DFT results

Co$_6$Zn$_2$CdSi$_3$ in #65 / r2SCAN+rVV10 / formation energy -0.20 eV per atom
Ti$_3$WNi$_2$ in #123, (1 1 0) face, thickness t = 8.7 Å / r2SCAN+rVV10 / density of states within about 0.2 eV of the Fermi level 1.237 states/eV per atom
MgHgTe$_2$ in #31 / r²SCAN / lattice constant a 4.629 Å / lattice constant b 9.191 Å / lattice constant c 6.509 Å / density 5.759 g/cm³ / mean distance to the nearest neighbour 2.807 Å / mean distance from Te to its 4 nearest neighbours 2.823 Å
zinc aluminate spinel in #227, point defect Pd$_\text{Al}$, site fraction 1/8 / MGGAC / net spin moment of the cell 0.997 μB / largest spin moment on one atom 0.672 μB
Ta2Pt4Ni3, (001) film, about 8 Å thick (on the ordered crystal's own axes), with Cu for the outermost Ni / GGA-PBEsol / mean distance to the nearest neighbour 2.646 Å / height between the outermost atoms 6.692 Å / distance from a replaced site to the nearest atom of the rest of the film 2.650 Å
HfSnS$_2$Se$_2$ in #12, point defect Br$_\text{S}$ (next to 3 Sn), site fraction 1/8 / LAK (remark: doubtful: it includes the strain energy of another functional's geometry) / substitution energy 0.09 eV
La$_2$Y$_4$Sn$_3$O$_2$ in #139, (1 0 1) face, thickness t = 9.1 Å / MACE-MPA-0 (machine-learned potential) / surface energy 0.79 J/m²
MgAg12Sn3 in P4/mmm, neutral Ag vacancy (site 4 of 5), 32-atom cell / BLYP / density of states within about 0.4 eV of the Fermi level 0.325 states/eV per atom
YPd$_2$Sb in #194 / HSE / calculated band gap 0.00 eV
ScGeTe$_3$ in #11, 2D sheet, N = 2 layers / r2SCAN+rVV10 / cleavage energy 0.32 J/m²
MgZn7S5Se3 in Cm, neutral Se vacancy (site 3 of 3), 32-atom cell / r²SCAN / mean outward shift of the defect site's first shell of neighbours -0.264 Å / largest shift of a host atom 0.696 Å
CsFe$_2$Se$_3$ in #63, (1 1 0) face, thickness t = 22.1 Å / GGA-PBEsol / mean distance to the nearest neighbour 2.454 Å / distance between the film's outermost nuclei 20.40 Å / shortest distance between two atoms 2.228 Å
CoPd$_4$Ni$_3$ in #156, (11-20) face, thickness t = 3.9 Å / HSE / calculated band gap 0.00 eV
gurimite (barium orthovanadate), point defect Lu$_\text{V}$, site fraction 1/4 / GGA-PBEsol / net spin moment of the cell 0.000 μB
CoVS$_3$ in #11, (1 0 0) face, thickness t = 17.5 Å / GAM (remark: doubtful: it includes the strain energy of another functional's geometry) / surface energy 0.44 J/m²
ZrAuZn4 in P6/mmm, neutral Zn-on-Zr antisite, 36-atom cell, from the pure elements / HSE (remark: doubtful: it includes the strain energy of another functional's geometry) / formation energy 1.81 eV